PBEsol ΔSCF on r2SCAN+rVV10 geometries predicts that a surface Hf atom (bonded to 6 O, and to O of the adsorbate; 3.0 Å below the adsorbate-free surface's top heavy atom) beside intact adsorbed H2O on amorphous HfO2 with 6.7 OH per nm² (coverage 0.84 per nm²) (remark: its lab check passed, but had no case like this; one small patch, and a learned potential made the glass; its calibration, in a metal, may not carry over; less sure for a transition metal in a compound) has a Hf 4f7/2 core-electron binding energy (CEBE) from the adsorbate-free substrate's vacuum level on a scale anchored to one measured line of 20.53 eV.